Y5HfN6 (space group #12) | PBEsol | ΘD (elastic): 609.3 K
Ba2SrS3 (space group #164) | r2SCAN | ΘD (elastic): 276.8 K
β-mercuric sulfide | rev-vdW-DF2 | ΘD (elastic): 150.6 K [lab value: HgS (phase not stated): Debye temperature 152 K (calorimetric, extrapolated to 0 K)]
ZrTi2S (space group #63) | HSE06 | ΘD (elastic): 535.0 K
Mg2Zn5S7 (space group #160) | r2SCAN | ΘD (elastic): 355.2 K
SnC2Si13 (space group P-42m) | PBEsol | ΘD (elastic): 573.7 K
In4NP2As (space group Pmm2) | PET-MAD-S 1.6 (machine-learned potential) | ΘD (elastic): 290.7 K
K5AgO2Te (space group #123) | r2SCAN | ΘD (elastic): 212.8 K
YAgAl (space group #189) | PET-OMat-S (machine-learned potential) | ΘD (elastic): 291.0 K
In4GaSb2As3 (space group #8) | PET-OMAD-S (machine-learned potential) | ΘD (elastic): 220.6 K
manganese(II) hexafluorotitanate (space group #2) | r2SCAN | ΘD (elastic): 351.0 K
YNi2TaO6 (space group #146) | HSE06 | ΘD (elastic): 480.3 K
Mg2OsGa3 (space group #166) | PBEsol | ΘD (elastic): 381.3 K
Sr2Ir2Al7Cd (space group P2/m) | PBEsol | ΘD (elastic): 325.1 K
Nb5Ir (space group #12) | r2SCAN | ΘD (elastic): 347.5 K
ordered Ba0.25Sr0.75S (space group #123) | PBEsol | ΘD (elastic): 308.5 K
YNiIn (space group C2/m) | r2SCAN | ΘD (elastic): 274.7 K
Sc3Te2Se2 (space group #12) | r2SCAN | ΘD (elastic): 297.3 K
LaY2O4 (space group #63) | PBEsol | ΘD (elastic): 468.3 K
MgHf4N5 (space group #71), on the lattice of MgTi4N5 | PBEsol | ΘD (elastic): 686.5 K
TaCoGa2 (space group #63) | r2SCAN | ΘD (elastic): 350.7 K
CsPbSb (space group #186) | vdW-DF-C09 | ΘD (elastic): 131.0 K
Na2YScTe4 (space group P2/m) | PBEsol | ΘD (elastic): 217.7 K
LiAg2SbSe4 (space group #111) | AM05 | ΘD (elastic): 104.8 K
MgCdHg2Te4 (space group #25) | PBEsol | ΘD (elastic): 148.7 K
Y2ZnIn (space group #38) | PET-MAD-S 1.6 (machine-learned potential) | ΘD (elastic): 248.3 K
La4ZnAg5 (space group #38) | r2SCAN | ΘD (elastic): 164.7 K
TiAl3-type TaPd3 | r2SCAN | ΘD (elastic): 350.6 K
Ag2Cu7 (space group #71) | PBEsol | ΘD (elastic): 280.9 K
PtPdAgGa (space group P4mm) | PBEsol | ΘD (elastic): 278.0 K
Zr3Pt (space group #63) | HSE06 | ΘD (elastic): 240.4 K
TaCoNiAl5 (space group #25) | r2SCAN | ΘD (elastic): 503.8 K